Crystal, System, Theory, Remark, Result
"OH- and H-passivated Si(100)-2×1 (one of each per dimer, OH lining one side of the row and H the other)", "O atom (in a molecule with no bond to the surface; bonded to H and S; donating an H bond to O) of intact adsorbed MeSO3H, coverage = 0.85/nm2", r2SCAN+rVV10, "the surface is metastable, as it has a lower form; at best metastable, as a reacted form is lower", O-H bond distance 1.05 Å; O-S bond distance 1.54 Å; H-to-acceptor separation in the H bond donated to oxygen 1.45 Å; height h above the top non-H atom of the adsorbate-free slab 2.1 Å
"hydroxylated hexagonal La2O3(0001), with 10.0 OH per nm²", "surface O atom (bonded to H and 2 La, and to Al of the adsorbate; donating an H bond to O; 0.2 Å above the adsorbate-free surface's top heavy atom) beside the adsorbed product of the step O-AlEt2* + H2O → O-AlEt(OH)* + C2H6 (earlier: AlEt3 monomer binds at O-H and loses Et as C2H6), coverage 0.83 per nm²", r2SCAN+rVV10, "one of several forms of this termination; the surface is metastable, as it has a lower form; the product may have lower forms", O-H bond distance 0.98 Å; O-La bond length (min) 2.59 Å; longest O–La bond length 2.90 Å; O(surface)-Al(adsorbate) bond distance 1.79 Å; H-to-acceptor separation in the H bond donated to oxygen 1.88 Å
hydroxylated wurtzite ZnO(0001) (5.6 bridging OH/nm²), "surface O atom (bonded to H and Zn, and to Ga of the adsorbate; donating an H bond to O; 0.6 Å above the adsorbate-free surface's top heavy atom; one of 2 alike) beside reacted GaEt3 (split into C4H10Ga (on O) and C2H5 (on Zn)), coverage = 0.92/nm2", r2SCAN+rVV10, the slab has an unscreened polarization field; other products may be lower, O-H bond distance 0.97 Å; O-Zn bond distance 1.96 Å; O(surface)-Ga(adsorbate) bond distance 1.93 Å; H-to-acceptor separation in the H bond donated to oxygen 2.16 Å
monoclinic HfO2(-111) hydroxylated to 2.3 bridged and 2.3 terminal OH groups/nm², "surface O atom (bonded to H and Hf, and to Al of the adsorbate; 0.3 Å above the adsorbate-free surface's top heavy atom) beside intact adsorbed AlMeCl2, coverage = 0.76/nm2", r2SCAN+rVV10, a bond of the surface opens, O-H bond distance 0.96 Å; O-Hf bond distance 2.13 Å; O(surface)-Al(adsorbate) bond distance 1.83 Å